First-principles data

crystal	space group	method	formation energy [eV per atom]
Mo6IrCu	P4/mmm	DFT (r2SCAN)	0.11